Simulation summary

- LaPdCuZn in R3m, neutral Zn vacancy, 32-atom cell: HSE06 density of states N(E) averaged over approximately E_F ± 0.4 eV 0.470 states/eV per atom
- gadolinium ditelluride in P4/nmm, (100) surface, 6.6 Å thick layer: PBEsol mean distance to the closest neighbouring atom 3.073 Å, vertical distance between the film's topmost and bottommost nuclei 4.686 Å, shortest interatomic contact 3.028 Å
- VPtSe4 in C2/m, 2D sheet, 1L nanosheet: r2SCAN+D3(BJ) theoretical electronic band gap 0.61 eV
- TaMoIr3Co3 in Amm2: r2SCAN (remark: doubtful: the cells may be in different spin or electronic states, so their differences needn't come from the stated change) cell length a 4.277 Å, b lattice parameter 5.395 Å, unit cell dimension c 9.171 Å, ρ 16.17 g/cm³, mean distance to the closest neighbouring atom 2.560 Å, mean interatomic distance between molybdenum and its 12 nearest neighbouring atoms 2.663 Å
- pyrite-type palladium pernitride, neutral N_i, palladium-rich, 48 atoms/cell: MACE-MPA-0+D3(BJ) (machine-learned potential) E_form 1.73 eV
- HfCoNiGa in F-43m, (110) surface, 4.2 Å thick layer: r2SCAN+rVV10 net magnetic moment μ 0.15 μ_B/atom
- TaNb2VN4 in Pmm2: vdW-DF-cx theoretical electronic gap between occupied and empty levels 0.000 eV
- Hf3Rh3Ni2B in P-62m, neutral Hf_Rh, 27-atom cell, μ_i = μ_i(pure element): r2SCAN E_form 2.06 eV
- Pd3In in Pm-3m, Be_In, substituted fraction x = 1/8: optPBE-vdW ΔE_sub 1.41 eV
- YScCu in I4mm, (110) surface, 9.4 Å thick layer: r2SCAN theoretical electronic band gap 0.00 eV
- zinc aluminate spinel in Fd-3m, Be_Zn, substituted fraction x = 1/8: PBEsol theoretical maximum bandgap in the neighbourhood of the Fermi energy 4.164 eV, theoretical electronic gap between occupied and empty levels 4.164 eV
- La2Rh3Ge in P63/mmc, neutral Vac_Ge, 36-atom cell, μ_i = μ_i(pure element): BEEF-vdW (remark: doubtful: it includes the strain energy of another functional's geometry) E_form 2.28 eV
- CoSn4 in Ccce, (110) surface, 10.9 Å thick layer: HSE06 theoretical electronic band gap 0.00 eV
- Ba3P2O2Se6 in P-3m1: PBEsol elastic tensor component C44 15.58 GPa, ν_H 0.335, speed of sound (longitudinal, polycrystalline) 3.185 km/s, S-wave velocity of the polycrystalline material 1.587 km/s, elastic Debye temperature θ_D 177.3 K
- Mg2Mo3O8 in P63mc, La_Mo, substituted fraction x = 1/6: r2SCAN (remark: doubtful: a label or description may not fit the structure that was computed) doped-site bond distance d_avg, averaged over the 6 nearest neighbours 2.409 Å
- MgPb3Sn2Se6 in P3m1, Bi_Pb (site 2 of 3), 11.1% Bi-doped: HSE06 theoretical electronic gap between occupied and empty levels 0.000 eV
- Pt2GeSn in Pmmn: BLYP (remark: doubtful: it includes the strain energy of another functional's geometry) E_form -0.37 eV atom⁻¹
- CaRh2Al2 in P4/nmm, (100) surface, 4.3 Å thick layer: PBEsol work function φ 3.14 eV
- CaNi2Cu4 in I4/mmm: MACE-MPA-0 (machine-learned potential) G_H 43.32 GPa, E_VRH 114.1 GPa, elastic tensor component C11 142.6 GPa, elastic tensor component C12 98.95 GPa, elastic tensor component C13 62.28 GPa, elastic tensor component C33 202.9 GPa
- MoRh2Co in I4/mmm, neutral Vac_Mo, 32-atom supercell: r2SCAN average outward displacement of the defect's nearest neighbors -0.005 Å, largest displacement of a host atom 0.027 Å
- K2PbHgCl6 in R3, Ba_K (site 2 of 2), substituted fraction x = 1/6: r2SCAN ΔE_sub -2.03 eV
- La2PTe in R3m, (11-20) surface, 4.2 Å thick layer: BEEF-vdW density of states N(E) averaged over approximately E_F ± 0.2 eV 0.771 states/eV per atom
- CeMo2CSi2 in P4/mmm, Ga_Si, substituted fraction x = 1/8: HSE06 ΔE_sub 0.39 eV
- Mg6SeS2Te3 in P31m: r2SCAN-L ΔE_mix vs. P3m1 Mg2SeTe and P3m1 Mg2STe -1.568 meV atom⁻¹
- TaPt2 in I4/mmm, (001) surface, 16.8 Å thick layer: LDA density of states N(E) averaged over approximately E_F ± 0.2 eV 0.515 states/eV per atom
- MgCoO3 in R-3, (0001) surface, 9.0 Å film: PBEsol+SOC maximum local spin moment 0.681 μ_B, maximum magnitude of the site-projected orbital moment 0.054 μ_B
- CoAgAl in I4mm, (100) surface, 8.7 Å film: PBEsol density of states N(E) averaged over approximately E_F ± 0.2 eV 0.703 states/eV per atom, spin polarization ratio near the Fermi energy -40.16 %, maximum local spin moment 1.551 μ_B
- Sn3Ge2SiC2 in Pm: r2SCAN ρ 5.362 g/cm³, mean distance to the closest neighbouring atom 2.114 Å, cell length a 6.377 Å, b lattice parameter 3.854 Å, unit cell dimension c 6.974 Å, angle between the a and c axes of the conventional cell 90.03 degrees
- ScTi2Al4 in I4/mmm, neutral Sc interstitial, 28-atom cell, from the pure elements: LDA (remark: doubtful: it includes the strain energy of another functional's geometry) E_form 1.35 eV
- MnP-type WP in Pnma, (010) surface, 4.8 Å film: HSE06 (remark: doubtful: it includes the strain energy of another functional's geometry) surface energy σ 2.21 J/m2
- Fe3CoPtNi in P4mm: PBEsol E_form -0.04 eV atom⁻¹
- Al5NAs3Sb in Cm, Te_As (site 1 of 3), substituted fraction x = 1/18: BEEF-vdW (remark: doubtful: it includes the strain energy of another functional's geometry) ΔE_sub 0.64 eV